Calculated properties

Compound; Symmetry; Method; B/G ratio; Longitudinal elastic wave velocity (vl) [km s⁻¹]; Transverse speed of sound [km s⁻¹]; Average sound velocity [km s⁻¹]; TD [K]; Theoretical minimum κL [W m-1 K-1]; measured
β-SnF2; P212121; DFT (r2SCAN); 2.62; 2.06; 1.04; 1.16; 131; 0.33; SnF2 (monoclinic, C2/c): Debye temperature = 198.4 K (single crystal, 293 K, from elastic constants, from Hill average velocities)